First-principles data

* P42/nmc HfO2(001) on Fm-3m K2PtCl6(100): r2SCAN+rVV10 W_sep 0.416 J/m2, minimum atom–atom distance between film and substrate 2.68 angstrom, interface dipole Δ 0.974 eV
* orthorhombic PdSe2 (001) deposited on perovskite LaLuO3 (100): r2SCAN+rVV10 with HSE06 band edges valence-band edge of PdSe2 above that of LaLuO3 2.16 eV
* cubic ZrO2 (110) on a rhombohedral NaHF2 (11-20) substrate: r2SCAN+rVV10 W_sep 1.35 J/m2, minimum atom–atom distance between film and substrate 1.01 angstrom, interface dipole Δ -0.167 eV
* monolayer phosphorene on In(101): r2SCAN+rVV10 with HSE06 band edges (remark: this method failed a lab check: a barrier's change between two contacts, against spectra) electron injection barrier 0.371 eV, hole injection barrier 1.15 eV
* Y3TaN4 in Cmmm: r2SCAN+rVV10 r2SCAN+rVV10 work of adhesion W_ad with Cu(001) 2.40 J/m2
* P42/mnm MoO2(001) on P-6m2 InSe(0001): r2SCAN+rVV10 minimum atom–atom distance between film and substrate 2.72 angstrom, interface dipole Δ -0.257 eV
* P63/mmc MoSe2(0001) on P-3m1 MgAl2C2(0001): r2SCAN+rVV10 W_sep 0.726 J/m2, minimum atom–atom distance between film and substrate 2.68 angstrom, interface dipole Δ 0.445 eV
* Fm-3m MgO(100) on Fm-3m NiO(100): r2SCAN+rVV10 with HSE06 band edges valence-band edge of MgO above that of NiO -1.21 eV, conduction-band edge of MgO above that of NiO 0.856 eV
* orthorhombic Sb2Se3 (101) deposited on rhombohedral RbPrSe2 (10-11): r2SCAN+rVV10 with HSE06 band edges (remark: 4f levels left out) valence-band edge of Sb2Se3 above that of RbPrSe2 0.378 eV, conduction-band edge of Sb2Se3 above that of RbPrSe2 -0.796 eV
* WSi2N4/HfNBr heterobilayer: r2SCAN+rVV10 E_bind 18.4 meV Å⁻², vdW gap width 3.36 angstrom, interface dipole Δ -0.0239 eV
* MgCl2/WSi2N4 heterobilayer: r2SCAN+rVV10 E_bind 13.6 meV Å⁻², vdW gap width 3.38 angstrom, interface dipole Δ -0.00941 eV
* cubic LaRu2 (110) on a mullite-type Bi2Al4O9 (010) substrate: r2SCAN+rVV10 (remark: this method failed a lab check: work of separation) W_sep 2.60 J/m2